At the r2SCAN level, Sc4Co2RuGa [R-3m, no. 166] shows a size of the Ru NMR quadrupolar coupling C_Q of 35.4 MHz, a Ru NQR frequency ν_NQR (highest line) of 10.5 MHz, an electric field gradient V_zz at Ga of 1.02 ×10²¹ V/m², a gallium electric field gradient (EFG) asymmetry parameter of 0.77, a size of the Ga NMR quadrupolar coupling C_Q of 4.21 MHz and a Ga NQR frequency ν_NQR (highest line) of 2.30 MHz.
At the r2SCAN level, Cu2GeF6 [P42/mnm] shows a size of the Ge NMR quadrupolar coupling C_Q of 2.18 MHz and a Ge NQR frequency ν_NQR (highest line) of 0.362 MHz.
At the r²SCAN+rVV10 level, Bi3SCl7 [P3m1, no. 156] shows a size of the S NMR quadrupolar coupling C_Q of 3.22 MHz and a S NQR frequency ν_NQR (highest line) of 1.61 MHz.
According to r2SCAN, InHf3N2 [P63/mmc, no. 194] has a size of the N NMR quadrupolar coupling C_Q of 0.160 MHz and a N NQR frequency ν_NQR (highest line) of 0.120 MHz.
According to r2SCAN, RbBiClF3 [C2/m, no. 12] has a size of the Bi NMR quadrupolar coupling C_Q of 335 MHz, a Bi NQR frequency ν_NQR (highest line) of 51.5 MHz, an electric field gradient V_zz at Cl of 2.92 ×10²¹ V/m², a chlorine electric field gradient (EFG) asymmetry parameter of 0.60, a size of the Cl NMR quadrupolar coupling C_Q of 5.77 MHz and a Cl NQR frequency ν_NQR (highest line) of 3.05 MHz.
According to r2SCAN, CaPdAg2 [Cmcm, no. 63] has a size of the Pd NMR quadrupolar coupling C_Q of 118 MHz, a Pd NQR frequency ν_NQR (highest line) of 34.9 MHz, an electric field gradient V_zz at Ag of 1.88 ×10²¹ V/m² and a silver electric field gradient (EFG) asymmetry parameter of 0.95.
At the r2SCAN level, AcNpO4(OH)2 [P-1] shows a size of the H NMR quadrupolar coupling C_Q of 0.255 MHz and a H NQR frequency ν_NQR (highest line) of 0.195 MHz.
At the r2SCAN level, Rb3AsO3 [P213, no. 198] shows a size of the O NMR quadrupolar coupling C_Q of 5.87 MHz and an O NQR frequency ν_NQR (highest line) of 1.76 MHz.
According to r2SCAN, BaMgH4 [Cmcm] has a size of the Mg NMR quadrupolar coupling C_Q of 9.10 MHz and a Mg NQR frequency ν_NQR (highest line) of 2.67 MHz.
According to r2SCAN, indium gallium zinc oxide [Cmcm, no. 63] has a size of the In NMR quadrupolar coupling C_Q of 133 MHz, an In NQR frequency ν_NQR (highest line) of 22.2 MHz, an electric field gradient V_zz at Ga of 5.69 ×10²¹ V/m², a gallium electric field gradient (EFG) asymmetry parameter of 0.68, a size of the Ga NMR quadrupolar coupling C_Q of 23.5 MHz and a Ga NQR frequency ν_NQR (highest line) of 12.6 MHz.
According to r2SCAN, CsBa2Nb3O10 [P4/mmm] has a size of the Ba NMR quadrupolar coupling C_Q of 13.9 MHz and a Ba NQR frequency ν_NQR (highest line) of 6.93 MHz.
At the r²SCAN+rVV10 level, C8H24AsInSi2 [P-1] shows a size of the As NMR quadrupolar coupling C_Q of 39.1 MHz and an As NQR frequency ν_NQR (highest line) of 22.4 MHz.
According to r2SCAN, Ca4Au3As [I4/mmm] has a size of the As NMR quadrupolar coupling C_Q of 17.6 MHz and an As NQR frequency ν_NQR (highest line) of 8.78 MHz.
At the r2SCAN level, CaSc2Ga9 [P4/mmm] shows a size of the Sc NMR quadrupolar coupling C_Q of 3.64 MHz and a Sc NQR frequency ν_NQR (highest line) of 0.779 MHz.
At the r²SCAN+U level, Na2Co(SeO4)2·2H2O [P-1, no. 2] shows a size of the Co NMR quadrupolar coupling C_Q of 102 MHz, a Co NQR frequency ν_NQR (highest line) of 20.4 MHz, an electric field gradient V_zz at Se of -3.08 ×10²¹ V/m² and a selenium electric field gradient (EFG) asymmetry parameter of 0.25.
According to r²SCAN+U, Cs2BaU2O7 [I4/mmm, no. 139] has a size of the Ba NMR quadrupolar coupling C_Q of 9.72 MHz and a Ba NQR frequency ν_NQR (highest line) of 4.86 MHz.